Simulation summary

Formula & Symmetry & System & Theory & Remark & Highest-frequency Γ mode without LO–TO splitting [cm-1] \\
\hline
Co2Ir & I4/mcm, tetragonal & - & MACE-MPA-0 (machine-learned potential) & without LO-TO splitting & 243 \\
Mg3LaSc2 & P4/mmm & - & HSE & without LO-TO splitting & 266 \\
Ba4Pd & Fdd2, orthorhombic & - & MACE-MPA-0 (machine-learned potential) & without LO-TO splitting & 101 \\
LiRhSi2 & P21/m & - & GGA-PBEsol & without LO-TO splitting & 433 \\
fluorite-type nickel disilicide & - & (001)-plane biaxial strain: +0.75% & GGA-PBEsol & without LO-TO splitting & 341 \\
Sc4ZrS & C2/c, monoclinic & - & MACE-MPA-0 (machine-learned potential) & without LO-TO splitting & 375 \\
AlBN2 & P-4m2, tetragonal & (110)-plane biaxial strain: +3% & GGA-PBEsol & without LO-TO splitting & 1036 \\
Sn2Hg2S3Te & R3m & - & PET-MAD-S 1.6 (machine-learned potential) & without LO-TO splitting & 264 \\
GeSi5 & P-3m1 & +1% uniaxial strain along [0001] & Tersoff (force field) & without LO-TO splitting & 524 \\
Na2MgTiS4 & I-42m, tetragonal & - & GGA-PBEsol & without LO-TO splitting & 417 \\
Ta2PdNiSi4 & Pm, monoclinic & - & PET-OMat-S (machine-learned potential) & without LO-TO splitting & 408 \\
La4Ir3Zn & Pmm2 & - & PET-OMat-S (machine-learned potential) & without LO-TO splitting & 183 \\